Computed values

[DFT-PBEsol] rhombohedral Zr4CN3 in R-3m, +0.75% (10-10) biaxial strain: N(E) within ~0.2 eV of EF = 0.300 states/eV per atom, total energy per atom referenced to zero strain = 2.068 meV per atom, mean in-plane stress σ∥ (positive = tensile) = 3.767 GPa
[MACE-MPA-0 (machine-learned potential)] Pd4Ni3 in R-3m, +1% biaxial strain in the (0001) plane: volume per atom = 13.8 Å³ per atom
[HSE06@PBE] monoclinic Al6N5P in Cm, (001)-plane biaxial strain: -3%, cell clamped out of plane: calculated Eg (direct) = 1.545 eV
[DFT (LDA)] trigonal WNbSSe3 in P3m1 (remark: doubtful: it includes the strain energy of another functional's geometry): formation enthalpy = -0.82 eV per atom
[MS2] ZrReSe4, 2D sheet, with the lattice vectors of MoReSe4: calculated bandgap = 0.00 eV
[DFT-PBE] CdSc2S4 in Aem2 (remark: doubtful): directionally averaged hole effective mass (harmonic mean) = 3.455 m0
[PET-MAD-S 1.6 (machine-learned potential)] TiPtSi in Pnma, -2% biaxial strain in the (010) plane: volume per atom = 14.5 Å³ per atom
[DFT-PBEsol] monoclinic Mo2Ti2Si3Ge in Pm, +1% (001) biaxial strain: longest Ge–neighbour distance in the first coordination sphere = 3.092 Å, (001) out-of-plane strain = -1.015 %
[HSE06@PBE] orthorhombic BaSnO2 in Cmc21: calculated Eg (direct) = 2.020 eV
[PBE+D3(BJ)] orthorhombic ordered FeS0.25Te0.75 in Pmm2: volume per atom = 19.2 Å³ per atom
[DFT (LDA)] EuSe in Fm-3m: average Fermi velocity = 1.577 10⁵ m/s, largest single-site spin moment (m_max) = 6.726 μB; vs experiment: ordered moment 6.96 μB (NaCl type, for Eu, extrapolated to 0 K)
[SevenNet-0 (machine-learned potential)] tetragonal Pb2HfNbO6 in P4/mmm, -3% axial strain in the [100] direction: total energy per atom referenced to zero strain = 10.83 meV per atom, stress along the uniaxial loading direction (positive for tension) = -8.502 GPa